{"compound": "BeZnS2", "space_group": "Pmn2_1", "method": "PET-OMat-S (machine-learned potential)", "G_VRH [GPa]": 46.02, "Hill-averaged Young's modulus [GPa]": 115.5, "Poisson's ratio (Voigt–Reuss–Hill average)": 0.255, "isotropic aggregate VP [km s⁻¹]": 6.457, "transverse wave speed cT in a polycrystalline solid [km s⁻¹]": 3.704, "Debye temperature derived from elastic moduli [K]": 475.1}